Simulation summary

NbV2Mn3Al6 (Imm2) by DFT-PBEsol → E_form -0.2 eV/atom
InAlPAs (R3m) by DFT-r2SCAN → E_form -0.5 eV/atom
LaSc3N4 (P-6m2) by MS2 → E_form -1.6 eV/atom
Ru4AlGe3 (Im-3m) by PET-OMAD-S (machine-learned potential) → E_form -0.4 eV/atom
TiAu5 (P-62m) by DFT-r2SCAN → E_form -0.2 eV/atom
Mg2CuGa3 (Pmm2) by r²SCAN+rVV10 → E_form -0.1 eV/atom
MgCd4Se2Te3 (R3m) by DFT-HSE06 → E_form -0.7 eV/atom
CSi13 (R3m) by DFT-PBEsol → E_form 0.1 eV/atom
Ag2CdSiTe4 (I-42m) by revTPSS (remark: doubtful: it includes the strain energy of another functional's geometry) → E_form -0.1 eV/atom
CuIn4P4Se (R3m) by DFT-PBEsol → E_form -0.2 eV/atom
CaAg2Se2 (P-3m1) by PET-OMAD-S+D3(BJ) (machine-learned potential) → E_form -0.8 eV/atom
RhPb2 (I4/mcm) by RPA@r²SCAN (remark: doubtful: it includes the strain energy of another functional's geometry) → E_form -0.1 eV/atom
CsNaMg2Sb2 (P-3m1) by DFT-PBEsol → E_form -0.5 eV/atom
CoSn (P63/mmc) by DFT-r2SCAN → E_form 0.2 eV/atom [experiment: CoSn (P6/mmm): formation enthalpy -7 kcal/mol (298 K)]
LaSi3Ge2 (Imm2) by vdW-DF-cx (remark: doubtful: it includes the strain energy of another functional's geometry) → E_form -0.3 eV/atom
Ta4Se3S5 (Cm) by r²SCAN+D3(BJ) → E_form -1.1 eV/atom
TiV2Si6 (C222) by DFT-r2SCAN → E_form -0.5 eV/atom
CoPtNiSi3 (R3m) by PET-OMat-S (machine-learned potential) → E_form -0.4 eV/atom
MoNb4N5 (P-6m2) by DFT-r2SCAN → E_form -1.1 eV/atom
PtInSi (F-43m) by DFT-HSE06 (remark: doubtful: it includes the strain energy of another functional's geometry) → E_form -0.4 eV/atom
SrPbN2 (I-42d) by DFT-r2SCAN → E_form 0.0 eV/atom
Ti3WAl4 (C2/m) by DFT-r2SCAN → E_form -0.4 eV/atom
Na2Ga2Se3Te (C2) by DFT-PBEsol → E_form -0.8 eV/atom
TiCu2 (P6/mmm) by DFT-PBEsol → E_form -0.1 eV/atom
BaCa3S4 (P4/mmm) by DFT-HSE06 → E_form -2.2 eV/atom
In5Ga2Sb7 (I-4m2) by PBEsol+D3(BJ) (remark: doubtful: it includes the strain energy of another functional's geometry) → E_form 0.0 eV/atom
MgInSc2Ni (Cmcm) by MACE-MPA-0 (machine-learned potential) → E_form -0.3 eV/atom
TiIrCuAl6 (P4mm) by DFT-PBEsol → E_form -0.2 eV/atom
alpha-TiPt by DFT-HSE06 → E_form -1.1 eV/atom
TiMnPb (P63/mmc) by MACE-MPA-0 (machine-learned potential) → E_form 0.1 eV/atom
Mg2Ti3Ag (P4/mmm) by r²SCAN+D3(BJ)-ATM (remark: doubtful) → E_form 0.2 eV/atom
Mg2BeHgZn2Te3S3 (P1) by DFT-PBEsol → E_form -0.7 eV/atom